{"compound": "ordered Hf0.5Zr0.5O2", "space_group": "Pc", "system": "F-Al pair (FO–AlZr), polar orthorhombic phase, Hf and Zr in alternate (001) planes, charge -1, spin 1/2, on the O site with 1 Hf and 2 Zr at a mean 2.11 Å, about C1 symmetry, nucleus: Al with 5 O at 1.90 to 1.98 Å and 1 F at 1.93 Å, part of the defect, 3.95 Å from the atom with the most spin", "method": "hybrid DFT (HSE06)", "remark": "the isotropic part lacks core polarization", "smallest-magnitude principal component of A(²⁷Al) [MHz]": -0.13, "principal ²⁷Al hyperfine coupling of second-largest magnitude [MHz]": -0.46, "largest-magnitude principal value of the ²⁷Al hyperfine tensor [MHz]": -1.08}
{"compound": "alpha-alumina", "space_group": "R-3c", "system": "Ga-Ga pair (GaAl–GaAl), charge +1, spin 1/2, about C1 symmetry, nucleus: Al with 6 O at 1.85 to 1.97 Å, 3.31 Å from the atom with the most spin", "method": "hybrid DFT (HSE06)", "remark": "the isotropic part lacks core polarization", "smallest-magnitude principal component of A(²⁷Al) [MHz]": -6.57, "principal ²⁷Al hyperfine coupling of second-largest magnitude [MHz]": -8.02, "largest-magnitude principal value of the ²⁷Al hyperfine tensor [MHz]": -8.52}
{"compound": "aluminum nitride (AlN)", "system": "Sc-C pair (ScAl–CN), charge 0, spin 1/2, about C3v symmetry, nucleus: Al with 4 N at 1.90 to 1.91 Å, 2.84 Å from the atom with the most spin", "method": "hybrid DFT (HSE06)", "remark": "the isotropic part lacks core polarization", "smallest-magnitude principal component of A(²⁷Al) [MHz]": 0.63, "principal ²⁷Al hyperfine coupling of second-largest magnitude [MHz]": 0.63, "largest-magnitude principal value of the ²⁷Al hyperfine tensor [MHz]": 1.74}
{"compound": "bixbyite indium oxide", "space_group": "Ia-3", "system": "Al-Al pair (AlIn–AlIn), charge +1, spin 1/2, on the In site with 6 O at a mean 2.18 Å and the In site with 6 O at a mean 2.19 Å, about C1 symmetry, nucleus: Al with 6 O at 1.88 to 2.13 Å, part of the defect, 1.88 Å from the atom with the most spin", "method": "hybrid DFT (HSE06)", "remark": "the isotropic part lacks core polarization", "smallest-magnitude principal component of A(²⁷Al) [MHz]": -24.9, "principal ²⁷Al hyperfine coupling of second-largest magnitude [MHz]": -27.7, "largest-magnitude principal value of the ²⁷Al hyperfine tensor [MHz]": -28.2}
{"compound": "hexagonal La2O3", "space_group": "P-3m1", "system": "Al on La's site next to interstitial O, charge +1, spin 1/2, about C1 symmetry, nucleus: Al with 4 O at 1.80 to 1.84 Å, part of the defect, 2.33 Å from the atom with the most spin", "method": "hybrid DFT (HSE06)", "remark": "the isotropic part lacks core polarization", "smallest-magnitude principal component of A(²⁷Al) [MHz]": -9.80, "principal ²⁷Al hyperfine coupling of second-largest magnitude [MHz]": -11.1, "largest-magnitude principal value of the ²⁷Al hyperfine tensor [MHz]": -11.5}
{"compound": "zircon-type hafnium silicate", "system": "H-Al pair (H(i)–Al(Si)), charge -1, spin 1/2, about C1 symmetry, nucleus: Al with 4 O at 1.73 to 1.75 Å and 1 H at 1.93 Å, part of the defect, 1.93 Å from the atom with the most spin", "method": "hybrid DFT (HSE06)", "remark": "this charge is never the stable one; the isotropic part lacks core polarization", "smallest-magnitude principal component of A(²⁷Al) [MHz]": -21.0, "principal ²⁷Al hyperfine coupling of second-largest magnitude [MHz]": -28.0, "largest-magnitude principal value of the ²⁷Al hyperfine tensor [MHz]": -28.4}
{"compound": "h-boron nitride", "system": "Be-Al pair (BeB–AlB), at the measured lattice, charge +1, spin 1, about C1 symmetry, nucleus: Al with 4 N at 1.77 to 2.01 Å, part of the defect, 1.79 Å from the atom with the most spin", "method": "hybrid DFT (HSE06)", "remark": "the isotropic part lacks core polarization", "smallest-magnitude principal component of A(²⁷Al) [MHz]": -19.6, "principal ²⁷Al hyperfine coupling of second-largest magnitude [MHz]": -25.0, "largest-magnitude principal value of the ²⁷Al hyperfine tensor [MHz]": -25.9}